rev-vdW-DF2 predicts that loss of one H atom from adsorbed SiH2Cl2 to the surface, forming SiHCl2* and H*, on Si-terminated NiSi2(111) (remark: not checked against measurements) has a reaction energy with each species adsorbed separately of -0.76 eV.

RPBE//rev-vdW-DF2 predicts that the reaction CF3C(O)2CHC(CF3)O* → hfac* + O* on Ru(0001) (hfac: hexafluoroacetylacetonate) (remark: not checked against measurements) has a reaction energy with each species adsorbed separately of -0.98 eV.

optB88-vdW//rev-vdW-DF2 predicts that the reaction Mo(N(CH3)2)4* + O* → Mo(CH3NCH2)(N(CH3)2)3* + OH* on Mo(110) (remark: this method puts whole depositions too far uphill) has a reaction energy with each species adsorbed separately of 0.04 eV.

HSE06-D3(BJ)//r²SCAN+rVV10 predicts that the reaction PH3 → PH2* + H* (opening one of the surface's Si-Si bonds) on 2×1-reconstructed Si(100) with both atoms of each dimer terminated by one H apiece (1.18 nm² cell) (remark: not checked against measurements) has a reaction energy before product desorption, relative to the separated reactants of -0.41 eV.

rev-vdW-DF2 predicts that N2(a) → 2 N(a), CoAl(110), Al/Co termination (remark: not checked against measurements) has a reaction energy with each species adsorbed separately of -0.65 eV.

RPBE//rev-vdW-DF2 gives the reaction SiH3N(C(CH3)(NCH3))(CH3)* → Me-amd* + SiH3* on Ni-terminated δ-Ni2Si(100) (axes b < a < c) (Me-amd: N,N'-dimethylacetamidinate) (remark: not checked against measurements) a reaction energy with each species adsorbed separately of -0.24 eV.

optB88-vdW//r²SCAN+rVV10 gives the reaction PH3 → PH2* + H* (with the H going to the surface's O, opening one of the surface's Si-O bonds) on amorphous SiO2 film surface with an areal OH density of 4.1/nm² (1.45 nm² cell) (remark: not checked against measurements; one patch of a glass that a learned potential made; the slab has a lower form) a reaction energy before product desorption, relative to the separated reactants of 0.64 eV.

HSE06-D3(BJ)//r²SCAN+rVV10 predicts that the reaction Ru(tmm)(CO)3 → Ru(tmm)(CO)2* + CO (Ru(tmm)(CO)3 = tricarbonyl(trimethylenemethane)ruthenium) at a full inhibitor layer of 3-hexyne (bound by hexyne + H* → C6H11*; 2.7 per nm²) on amorphous TiO2 film surface with an areal OH density of 4.1/nm² (1.46 nm² cell) (remark: not checked against measurements; one patch of a glass that a learned potential made) has a reaction energy before product desorption, relative to the separated reactants of 1.71 eV and an E(separated products) − E(separated reactants) of 1.97 eV.

RPBE//r²SCAN+rVV10 predicts that the reaction SiH3CH3(g) → SiH2CH3* + H* (dissociative adsorption; SiH2CH3 goes to the Ga atom and H to the Ge atom) at the two atoms of one dimer (bare Ge and bare Ga) on clean Ge(001) 2×1 (2.56 nm² cell) (remark: not checked against measurements; one fragment hasn't reached its own site; other bonds change too) has a reaction energy relative to the separated reactants of 0.61 eV.

r²SCAN+rVV10//rev-vdW-DF2 gives the conversion of surface-bound SiClOC(CH3)(CHC(CH3)(O)) to surface-bound SiOC(CH3)(CHC(CH3)(O)) plus one Cl adatom on the silicon-terminated (011) face of IrSi (b the shortest axis, c the longest) (remark: not checked against measurements) a reaction energy with each species adsorbed separately of 0.43 eV.

rev-vdW-DF2 predicts that the reaction Ti(Cp)* + H* → Ti* + CpH* on Si-terminated C49-TiSi2(021) (axes a < c < b) (remark: this method puts whole depositions too far uphill) has a reaction energy with each species adsorbed separately of 1.91 eV.

optB88-vdW//rev-vdW-DF2 predicts that the elementary step C2H5* + * → C2H4* + H* on tetragonal WSi2(112) with Si termination (remark: not checked against measurements) has a reaction energy with each species adsorbed separately of 0.25 eV.

optB88-vdW//rev-vdW-DF2 predicts that loss of one O atom from adsorbed OSiO to the surface, forming SiO* and O*, on Al-terminated Al3Ti(110) (remark: not checked against measurements; the surface itself rearranges) has a reaction energy with each species adsorbed separately of -0.17 eV.

rev-vdW-DF2 gives SiF* dissociation to F* + Si* over Si-terminated Mo5Si3(110) (remark: not checked against measurements) a reaction energy with each species adsorbed separately of 0.50 eV.

RPBE//rev-vdW-DF2 gives the elementary step cyclo[C(CH2CH3)(SiH3)CHCHCHCH]* → C5H4Et* + SiH3* on CsCl-type RuSi(110) (Ru/Si termination) (remark: not checked against measurements) a reaction energy with each species adsorbed separately of 0.02 eV.

optB88-vdW//rev-vdW-DF2 gives the reaction BOCH(CH2N(CH3)2)(CH3)* → dmap* + B* on Cu(111) (dmap: 1-dimethylamino-2-propoxide) (remark: not checked against measurements) a reaction energy with each species adsorbed separately of 2.06 eV.